First-principles data

Crystal; Space group; Method; Epitaxial strain on silicon (111) at the optimal symmetry-conserving lattice match [%]; Minimum matching area on Si(111) within 2% lattice mismatch [Å²]; Misfit strain for the best simple symmetry-preserving match to Si(111) [%]; Strain ε at the optimal simple lattice match with Si(111) [%]
CsCl-type CoSi; Pm-3m; DFT-r2SCAN; 1.5; 13; 1.5; 1.5